Relaxed structures from a DFT study of the aqueous cleavage of the Sb-O bond of Sb(OH)2-OSb(OH)2 (a cluster model of the native oxide of a III-V compound of Sb) by H3PO4; 3 further explicit waters

They can include metastable forms and fragments. Learned potentials proposed many of the starting structures.

The reactants' complex (13 H, 12 O, 1 P and 2 Sb atoms, singlet), relaxed in B3LYP-D4 in a continuum of water:
28
pbc="F F F"
O 1.508 -2.214 -0.714
Sb 2.752 -0.936 -1.651
O 3.685 -0.322 0.037
O 1.499 0.618 -1.504
Sb 1.654 2.266 -0.37
O 1.162 1.297 1.386
O -0.253 2.78 -0.616
O -1.931 0.456 -0.317
P -1.759 -0.659 0.778
O -2.363 -1.967 0.426
O -2.396 -0.031 2.067
O -0.213 -0.838 1.045
O -0.91 -2.793 -1.958
O -0.899 -0.086 -2.548
O -1.055 2.053 2.833
H 0.964 -1.763 -0.031
H 1.948 1.095 1.922
H 4.622 -0.582 0.036
H -0.868 2.042 -0.419
H -0.211 1.912 2.338
H -1.563 0.216 -1.268
H -1.924 0.814 2.396
H 0.334 0.014 1.193
H 0.002 -2.714 -1.59
H 0.013 0.19 -2.269
H -0.89 -1.074 -2.503
H -1.483 -2.651 -1.176
H -1.424 2.877 2.477

An intermediate (13 H, 12 O, 1 P and 2 Sb atoms, singlet), relaxed in B3LYP-D4 in a continuum of water:
28
pbc="F F F"
O -2.314 -0.917 2.804
Sb -0.879 -2.156 2.177
O 0.542 -0.704 2.421
O -1.25 -1.716 0.271
Sb -0.318 -1.71 -1.454
O -2.176 0.123 -1.809
O 1.247 -2.767 -0.598
O 2.618 1.076 0.128
P 1.131 1.256 -0.383
O 0.206 1.27 0.895
O 0.817 0.004 -1.229
O 0.99 2.538 -1.127
O -2.548 1.112 0.816
O -1.02 2.35 -2.986
O 2.822 -1.389 1.028
H -2.461 -0.182 2.163
H 1.429 -1.027 2.131
H -1.779 0.898 -2.278
H 1.75 -3.249 -1.276
H 2.302 -1.965 0.391
H 0.333 0.462 1.544
H 2.805 0.148 0.477
H -2.409 0.467 -0.918
H -3.023 1.942 0.971
H -0.256 2.47 -2.37
H -0.62 2.172 -3.851
H -1.593 1.343 0.842
H 3.653 -1.849 1.219
